Simulation summary

Task: estimate the SevenNet-0 (machine-learned potential) result for CoRh2Pt intermetallic (space group I-4m2, tetragonal).
Answer: volume 13.8 Å³ per atom

Task: estimate the r2SCAN result for Cs3Ag3P2 (space group R-3m).
Answer: volume 31.9 Å³ per atom

Q: What does r²SCAN+rVV10 give for strontium calcium bromide (Sr3CaBr8) (space group I4/mmm, tetragonal) (-1.5% [001] uniaxial strain)?
A: The volume is 31.9 Å³ per atom.

Task: estimate the HSE06 result for MgTi2Rh3 intermetallic (space group P4/mmm, tetragonal).
Answer: volume 14.7 Å³ per atom

Q: What does PBEsol give for LiZrRuBi (space group F-43m)?
A: The volume is 17.1 Å³ per atom.

Task: estimate the MACE-MPA-0 (machine-learned potential) result for SnTa4C2As (space group P-6m2, hexagonal).
Answer: volume 15.0 Å³ per atom

Task: estimate the HSE06 result for WCr2 intermetallic (space group Fd-3m, cubic).
Answer: volume 12.7 Å³ per atom

Task: estimate the PBEsol result for lithium gallium tin sulfide (LiGaSnS4) (space group I-4, tetragonal).
Answer: volume 22.8 Å³ per atom

Task: estimate the HSE06 result for zinc tin antimonide (Zn4SnSb) (space group P4/mmm, tetragonal).
Answer: volume 22.2 Å³ per atom

Q: What does PET-OMat-S (machine-learned potential) give for Cd6HgS6Se (space group R3m)?
A: The volume is 26.8 Å³ per atom.

Q: What does MACE-MPA-0 (machine-learned potential) give for Ba3Ca4O7 (space group Immm)?
A: The volume is 17.7 Å³ per atom.

Q: What does LDA give for Li3ReO4 (space group I-42m)?
A: The volume is 10.4 Å³ per atom.